Simulation summary

compound; case; functional; remark; 0 K thermochemical limit for the reaction [eV]
gas-phase dissociative electron attachment e⁻ + AlMeI2 → AlI2 + CH3⁻; -; r2SCAN-D4//ωB97X-D3(BJ); not checked against measurements; 3.25
CF2⁻ formation from CHF2CF2 by gas-phase DEA with loss of neutral CHF2; parent molecule: 1,1,2,2-tetrafluoroethyl radical; r2SCAN-D4//ωB97X-D3(BJ); not checked against measurements; 2.04